CsNb2HO5 in Pna21
functional: PBE0
calculated smallest direct gap: 4.34 eV
density: 4.65 g/cm3

Zn₁₅Cd₂Tm₂ in R3̄m, No. 166
functional: r2SCAN
volume per atom: 15.9 A^3/atom

AlCsGeSe₄ in I4̄, No. 82
functional: r²SCAN+rVV10
E_form: -0.94 eV/atom

caustic soda in Cmcm, No. 63
functional: r2SCAN
E_form: -1.43 eV/atom
measured: formation enthalpy -425 kJ/mol (rhombic, 298 K)